Q: What does GGA-PBE give for a sheet of Sb2S3 (+1.6% uniaxial strain along a shortest lattice vector)?
A: The ionisation energy is 5.92 eV.

Q: What does PBE+D3(BJ) give for an atomically thin sheet of Sb₂SeTe₂?
A: The ionisation energy is 5.03 eV.

Task: estimate the PBE+D4 result for an atomically thin sheet of aluminum nitride (AlN).
Answer: ionisation energy 5.32 eV

Task: estimate the vdW-DF2 result for an atomically thin sheet of NiClI (-0.5% in-plane biaxial strain) (remark: doubtful).
Answer: ionisation energy 6.56 eV